Calculated properties

According to r²SCAN, BaCaO4Si(100) in Pnma has a surface energy of 0.81 J/m².